Calculated properties

cubic BAs, iron incorporated on the boron sublattice, substituted fraction x = 1/27 by BEEF-vdW -> net magnetic moment of the simulation cell (spin only) 1 μ_B, largest atomic spin magnetic moment 1.049 μ_B